First-principles data

crystal & symmetry & case & method & remark & result \\
\hline
fluorinated (-111) facet of m-HfO$_2$ (θ_F = 18.3 nm⁻²) & - & intact adsorbed Ta(NMe2)5, coverage 0.76 per nm² & r2SCAN on r2SCAN+rVV10 geometries & the surface is metastable, as it has a lower form; a bond of the surface opens & adsorbate-induced vacuum level shift relative to the adsorbate-free surface -3.63 eV \\
GaMe3 adsorbed on fluorinated α-Al2O3(0001), with 5.1 terminal F and 5.1 bridging F per nm² & - & coverage 0.73 per nm², intact & rev-vdW-DF2//r2SCAN+rVV10 & not checked against measurements; partly dissociated, with a bond stretched by over 18%; at best metastable, as a reacted form is lower in r2SCAN+rVV10; a bond of the surface opens & adsorbate binding energy E$_b$ (more negative = stronger binding) -0.83 eV \\
C & Fd-3m & Mg-vacancy complex, net spin 1 μB at charge +1 and 0 μB at charge 0 & HISS & the spin is unsure; may be a broken-symmetry spin state; from an extrapolated curve; such barriers missed their lab check, and real ones can be far lower & E$_b$,p (classical, CC diagram, q = 0 before capture) 0.32 eV \\
a-In–Ga–Zn–O with cation ratio In:Ga:Zn = 2:3:1 & - & O atom (bonded to 1 In and 2 Ga; 2.71 Å from the defect) at an O vacancy holding one H (charge -1; as H on metal; the missing O was bonded to 1 In, 2 Ga and 1 Zn; nearest metals In at 1.6 Å, Ga at 2.0 Å, Ga at 2.1 Å, Zn at 2.7 Å and Ga at 3.5 Å) & r²SCAN & not checked against measurements; a learned potential made the glass; it may ionize in a larger cell; metals trap two of the electrons, and in HSE06 such forms are almost never as stable as charge +1; without the cell's charged background, about 0.2 eV higher per unit of positive charge; with the core hole its sign may differ & initial-state O 1s core-level binding energy shift relative to the O average in the defect-free film -0.05 eV; O 1s binding energy shift in the initial-state approximation, relative to the same atom without the defect -0.28 eV \\